HSE06 predicts that TiFe₂In (P4/mmm) (++−− spin pattern) (remark: doubtful: it includes the strain energy of another functional's geometry) has a total energy with respect to the ferromagnetically initialised state of 112.6 meV per Fe atom.
HSE06 gives wurtz-stannite Cu₂FeSiS₄ (++−− spin pattern) (remark: doubtful) a total energy with respect to the ferromagnetically initialised state of -9.923 meV per Fe atom.
PBEsol predicts that Ba₂Fe₂O₅ (P4/mmm) (up-down-up-down spin configuration) (remark: doubtful) has a total energy with respect to the ferromagnetically initialised state of -30.25 meV per Fe atom.
LDA gives RuFe₂AlC (P4/mmm) (UUD spin structure) (remark: doubtful) a total energy with respect to the ferromagnetically initialised state of 3.678 meV per Fe atom.
r2SCAN gives Fe3C (R-3c) (spins up-up-down) (remark: doubtful) a total energy with respect to the ferromagnetically initialised state of 127.8 meV per Fe atom.
rVV10 predicts that V₃Ru₂Fe₂ (C2/m) (120-degree spiral spin configuration) (remark: doubtful) has a total energy with respect to the ferromagnetically initialised state of 89.20 meV per Fe atom.
LDA predicts that NaFeH₃ (P6₃/mmc) (++−− spin pattern) (remark: doubtful) has a total energy with respect to the ferromagnetically initialised state of 5.944 meV per Fe atom.
r2SCAN+D3(BJ) gives TaFeTe₂ (P3m1) (120-degree spiral spin configuration) (remark: doubtful) a total energy with respect to the ferromagnetically initialised state of -28.11 meV per Fe atom.